free-standing ZrO2 slab (parent phase: polar orthorhombic Pca21, orientation: (010), cation layers: 4), polar axis along c, 2 H2O adsorbed on each surface per 27 Å² cell by r2SCAN+rVV10 (remark: not checked against measurements; it may have no barrier to the lower form; only metastable) => mean surface M–(μ_4-O) bond distance 2.18 Å, average Bader charge on surface O atoms bonded to 4 cations -1.35 e, average bond length of surface OH bonded to 1 metal atom 2.00 Å, mean Bader charge of surface μ_1-OH -0.66 e, average M–OH bond length for surface OH coordinated to 2 cations 2.17 Å, average Bader charge of surface OH bonded to 2 cations -0.69 e
(110)-cut slab of B1-MgO (Fm-3m) with 10 cationic layers and vacuum on both sides, in-plane cell optimized, areas taken as A_0 (as cut), no surface passivation by r2SCAN+rVV10 (remark: not checked against measurements) => mean surface M–(μ_4-O) bond distance 2.04 Å, average Bader charge on surface O atoms bonded to 4 cations -1.64 e
a free-standing (111) film of 5 cation layers cut from polar orthorhombic (Pca21) Hf0.5Zr0.5O2, polar axis c, Hf and Zr in alternate planes, with 1 × (F⁻ added on the positive face and O replaced by F on the negative face) per 45 Å² cell by r2SCAN+rVV10 (remark: not checked against measurements) => avg. O bond length (O CN = 4, positive polar face) 2.18 Å, mean Bader charge q_B of μ_4-O at the surface on the positive side of the polarization -1.35 e
a free-standing (111) film of 5 cation layers cut from polar orthorhombic (Pca21) HfO2, polar axis c, with 2 × (O replaced by NH) on each face per 45 Å² cell by r2SCAN+rVV10 (remark: not checked against measurements) => ⟨d_M–O⟩ for μ_4-O at the negative polar surface 2.17 Å, average net Bader charge of O with 4 cation neighbors at the P− surface -1.33 e
theta-Al2O3 (001) slab model (space group C2/m, 6 cation layers, no substrate), 11.8 × 2.9 × 5.6 Å cell setting, 2×1 lateral supercell, uptake of 1 NH3 per 34 Å² of each surface by r2SCAN+rVV10 (remark: not checked against measurements) => mean surface M–(μ_4-O) bond distance 1.93 Å, average Bader charge on surface O atoms bonded to 4 cations -1.68 e, average M–OH bond length for surface OH coordinated to 2 cations 1.83 Å, average Bader charge of surface OH bonded to 2 cations -0.89 e